First-principles data

[r2SCAN] (112̄0) RhCo₃Ni₂ surface (P3m1), 6.3 Å slab: near-Fermi-level density of states (DOS, window half-width ≈ 0.2 eV) = 0.888 states/eV per atom, near-EF spin polarization = -64.44 %, largest local magnetic moment (spin contribution) = 2.176 μB
[PET-MAD-S 1.6 (machine-learned potential)] (100) LaSc₂Ga₄ surface (Immm), 8.1 Å slab: surface energy per unit area = 1.37 J m-2
[r2SCAN] CaPdO3 (Cmcm), neutral Ca vacancy, 30-atom cell: average displacement of first-nearest-neighbor atoms away from the defect site = 0.066 angstrom, maximum change in position of a host atom = 0.178 angstrom
[rMS-RPBEl] YSc₂GaN (P4/mmm), neutral O in an interstitial position, 30-atom supercell, elemental reference states (remark: doubtful: it includes the strain energy of another functional's geometry): defect formation energy = -3.66 eV